DFT results

We ran PET-OMAD-S (machine-learned potential) on Sr2MgPbTe4 (P2/m) and found that its lowest optical phonon at the zone centre (negative if imaginary) is 37.86 cm⁻¹.
We ran r2SCAN on NbO (Pm-3m) (+1% uniaxial strain along [111], other dimensions held) and found that its density of states within about 0.2 eV of the Fermi level is 0.337 states/eV per atom, its energy relative to the unstrained cell is 1.599 meV/atom and its uniaxial stress, positive in tension is 4.092 GPa.
When CaIn3Al (I4mm) (at 2 GPa) is calculated with r²SCAN+D3(BJ)+SOC, the volume is 25 Å³/atom.
We ran PBEsol on LaNiAgGa (R3m) and found that its energy of formation is -0.4 eV/atom.
When Al3As2N (Cmc21) is calculated with r²SCAN+rVV10, the volume is 18 Å³/atom.
When PbVO2H (P4/mmm) (on the lattice of BaVO2H) is calculated with HSE06 (remark: without LO-TO splitting), the top optical phonon is 984 cm-1.
We ran r2SCAN on CdCo3O4 (R-3m) (remark: not the ground state; doubtful: the run may have ended in a false, metastable or unconverged electronic or spin state) and found that its density of states within about 0.2 eV of the Fermi level is 0.909 states/eV per atom and its spin polarisation near the Fermi level is -99.91 %.
When W4SiC3 (Fmm2) is calculated with AM05 (remark: doubtful: it includes the strain energy of another functional's geometry), the energy of formation is 0.1 eV/atom.
When CrN (P-62m) is calculated with PBEsol, the lowest optical phonon at the zone centre (negative if imaginary) is 152.4 cm⁻¹.
When HfZrS3Te (P3m1) (+0.75% biaxial strain in the (0001) plane) is calculated with rVV10 (remark: without LO-TO splitting), the top optical phonon is 309 cm-1.
We ran PET-OMat-S (machine-learned potential) on MnSnF6 (R-3) (remark: not the ground state; without LO-TO splitting) and found that its top optical phonon is 569 cm-1.
We ran r²SCAN+rVV10 on Ta2Si (I4/mcm) and found that its density of states within about 0.2 eV of the Fermi level is 0.498 states/eV per atom.